DFT results

Crystal; Space group; Case; Method; Remark; Result
monoclinic C25H23NS; C2, monoclinic; -; rVV10; -; average volume per atom 9.3 Å³ per atom
C4Cl4S3; P-1; +1.5% biaxial strain in the (001) plane; HSE06+D3; -; "longest Cl bond length in the first coordination shell 2.034 Å; strain along the (001) plane normal -0.684 %"
tetragonal Ga2Se2Te; I4_1md, tetragonal; (100)-plane biaxial strain: -0.5%; MS-PBEl; doubtful; average electron effective mass 0.19 m0
rhombohedral AlYCO; R-3m, rhombohedral; -0.8% axial strain in the [11-20] direction; MS0; -; calculated Eg^dir 1.450 eV